DFT results

Calculations on an Fe atom adsorbed on free-standing defective graphene with a tetravacancy, one C and its first-neighbour shell being absent (where the adatom comes to rest) with r2SCAN+rVV10 yield a Bader partial charge of iron of 0.97 e and a nearest-neighbor Fe–C distance of 1.84 Å.